First-principles data

Task: estimate the DFT (PBEsol) result for Zn3MoO6 (R3).
Answer: directionally averaged hole effective mass (harmonic mean) 0.962 m_e, Voigt–Reuss–Hill shear modulus 33.08 GPa, modulus of elasticity (Hill average) 90.02 GPa, c11 202.3 GPa and c12 102.1 GPa

Task: estimate the r2SCAN meta-GGA result for Pb₂Sb₂O₄BrCl (Amm2, No. 38) (ε_[001] = +1.6%, uniaxial).
Answer: elastic strain energy 0.618 meV atom⁻¹ and uniaxial tensile stress (negative in compression) 0.627 GPa

Q: What does DFT (PBEsol) give for SrCoGa (P4/nmm)?
A: The crystallographic density Dx is 5.434 g/cm³, the mean nearest-neighbour distance is 2.616 Å, the lattice parameter a is 4.208 Å, the length of lattice vector c is 7.465 Å and the average of the 4 shortest interatomic distances from the Co site is 2.378 Å.

Q: What does AM05 give for TiCu₂Al (Fm3̄m, No. 225) (ε_[110] = +3%, uniaxial)?
A: The calculated band gap is 0.00 eV.

Q: What does HSE12+SOC give for diamond-cubic Ge (Fd-3m)?
A: The calculated band gap is 0.85 eV.

Q: What does PET-OMat-S (machine-learned potential) give for Zn4Hg3S6Se (R3m) (at 1 GPa)?
A: The lowest zone-centre optic mode frequency (negative when imaginary) is 14.38 cm⁻¹.

Q: What does HSE06 hybrid DFT give for LiHg2BSe4 (I-4) (-1.5% biaxial strain in the (001) plane)?
A: The calculated minimum vertical band gap is 1.721 eV, the elastic strain energy is 2.463 meV atom⁻¹ and the average in-plane normal stress (+ tensile, − compressive) is -1.168 GPa.

Task: estimate the r2SCAN meta-GGA result for Ba₂LaBiO₆ (Fm3̄m, No. 225).
Answer: enthalpy of formation -2.62 eV per atom

Task: estimate the HISS result for LiY₂AuO₂Te₂ (P4̄m2, No. 115) (remark: without LO-TO splitting).
Answer: highest phonon wavenumber at q = 0 (without LO–TO splitting) 487 cm⁻¹

Task: estimate the PET-OMat-S+D3(BJ) (machine-learned potential) result for RbAuC2 (P4/mmm).
Answer: cell volume per atom 26.3 A^3/atom

Task: estimate the DFT (PBEsol) result for Ca₂NiPd (Fm3̄m, No. 225).
Answer: electronic DOS in a window of about ±0.2 eV centered on the Fermi energy 0.424 states/eV per atom, average band velocity magnitude at EF 4.192 10⁵ m/s, Voigt–Reuss–Hill shear modulus 20.81 GPa, modulus of elasticity (Hill average) 55.92 GPa, c11 75.67 GPa and c12 51.35 GPa

Task: estimate the DFT (PBEsol) result for Zr₂InC (R3̄m, No. 166) (remark: without LO-TO splitting).
Answer: highest phonon wavenumber at q = 0 (without LO–TO splitting) 581 cm⁻¹